{"compound": "DyPtIn", "space_group": "#189", "method": "r2SCAN meta-GGA", "imaginary part of the dielectric constant due to interband transitions at 3 eV": 11, "imaginary part of the dielectric constant due to interband transitions at 5 eV": 8.2}
{"compound": "AgHg₂InS₄", "space_group": "#8", "method": "r2SCAN+rVV10", "avg. Bader charge (Ag) [e]": 0.43, "avg. Bader charge (Hg) [e]": 0.58, "avg. Bader charge (In) [e]": 1.34, "avg. Bader charge (S) [e]": -0.73}
{"compound": "LiOsO4", "space_group": "P2/c", "method": "r2SCAN meta-GGA", "σ_abs/V for a small spherical nanoparticle in water at λ = 400–700 nm [μm²/μm³]": 3.9, "σ_abs/V for a small spherical nanoparticle in water at λ = 700–1350 nm [μm²/μm³]": 16}
{"compound": "Sr₂(Se₂O₅)(SeO₃)", "space_group": "#2", "method": "r2SCAN meta-GGA", "avg. Bader charge (Sr) [e]": 1.69, "avg. Bader charge (Se) [e]": 2.04, "avg. Bader charge (O) [e]": -1.19}
{"compound": "KAuH₂", "space_group": "#62", "method": "HSE06 hybrid DFT", "theoretical bandgap energy [eV]": 3.04}
{"compound": "Sr2NiZnGa2", "space_group": "Ibam", "method": "r2SCAN meta-GGA", "Ni–Ga nearest-neighbor distance [Å]": 2.44, "Zn–Ga nearest-neighbor distance [Å]": 2.62, "Sr–Ga nearest-neighbor distance [Å]": 3.18}
{"compound": "Hf4RhAg", "space_group": "P4/mmm", "method": "r2SCAN meta-GGA", "unscreened Drude plasma frequency ħω_p [eV]": 3.75, "minimum principal-axis bare plasma energy ħω_p,min [eV]": 2.37, "first (lowest) plasmon energy [eV]": 13.27, "opaque-surface solar absorptance α_sol [%]": 43, "visible light transmittance of a 10 nm film [%]": 21, "spectral width of the indefinite-permittivity range [eV]": 0.00}
{"compound": "TaRh5Al4", "space_group": "P4/mmm", "method": "r2SCAN meta-GGA", "mean atomic volume [Å^3/atom]": 13.7}